Simulation summary

PBEsol gives hexagonal Zr4SiC2P in P-6m2, no. 187 a lowest zone-center optical phonon frequency (negative if imaginary) of 99.62 1/cm, a basal-plane ρe-ph at 300 K of 30.17 μΩ cm, a phonon contribution to the c-axis resistivity at 300 K of 97.70 μΩ cm, an electron-phonon coupling constant λ of 0.419 and an electron mean free path at 300 K of 5.415 nm. DD-RSH-CAM predicts that Be2Mg2SeTe3 in P-4m2 has a calculated Eg^dir of 3.192 eV. MGGAC gives tetragonal VAgBaNaSe4 in I-4, no. 82 (remark: doubtful: the run may have ended in a false, metastable or unconverged electronic or spin state) an average DOS within approximately ±0.2 eV of the Fermi level of 0.349 states/eV per atom, a degree of spin polarisation around EF of 99.66 % and a largest local magnetic moment (spin contribution) of 1.274 Bohr magnetons. DD-PBE0 predicts that rhombohedral NbScLaNaO6 in R3, no. 146 has a calculated band gap of 6.2 eV. r2SCAN+D3(BJ) predicts that monoclinic Pt2SSe3 in Cm, no. 8 (under 4 GPa) has an average DOS within approximately ±0.2 eV of the Fermi level of 0.175 states/eV per atom. HSE06 gives Pb2MnO2Cl2 in I4/mmm a calculated band gap of 0.0 eV. MACE-MPA-0 (machine-learned potential) predicts that rhombohedral GaScN2 in R3m, no. 160 has a cell volume per atom of 13 Å^3/atom. r2SCAN gives hexagonal CuRuNb in P6_3/mmc, no. 194 an average DOS within approximately ±0.2 eV of the Fermi level of 0.665 states/eV per atom, a directionally averaged bare plasma frequency of 3.582 eV, an intraband plasma frequency ωp (E ∥ ab) of 3.470 eV, a free-carrier plasma energy in the c direction of 3.795 eV, a direction-averaged ρλ of 13.81 10⁻¹⁶ Ω m² and a bulk resistivity × MFP, basal plane of 15.40 10⁻¹⁶ Ω m². HSE06 gives orthorhombic GaO in Immm, no. 71 (under 4 GPa) a calculated Eg^dir of 3.403 eV. r2SCAN gives tetragonal AlScCu2Se4 in I-42m, no. 121 ((001) biaxial strain, ε = +0.5%) a static εr of 10. LDA predicts that tetragonal MgRbSb in P4/nmm, no. 129 (under 1.5 GPa) has a cell volume per atom of 30 Å^3/atom. Measurements on Cu (fcc, Fm-3m) find a density of 8.94 g/cm³. r2SCAN predicts that 9R Cu has an a-axis length of 2.532 Å, a cell length c of 18.55 Å, a density ρ of 9.221 g/cm³ and a nearest-neighbor distance averaged over all atoms of 2.524 Å. WC predicts that MnFeO3 in R3 has an average DOS within approximately ±0.2 eV of the Fermi level of 0.619 states/eV per atom, a degree of spin polarisation around EF of -8.31 % and a largest local magnetic moment (spin contribution) of 3.623 Bohr magnetons. LDA predicts that BaCaCu2Ag2 in P-3m1 has a formation energy from the elements of -0.1 eV/atom. r2SCAN predicts that hexagonal AlCu6Ge in P-6m2, no. 187 has a formation energy from the elements of -0.1 eV/atom. PBEsol gives tetragonal Zn4BeSe5 in I-4m2, no. 119 a CBM effective mass of 0.12 m₀.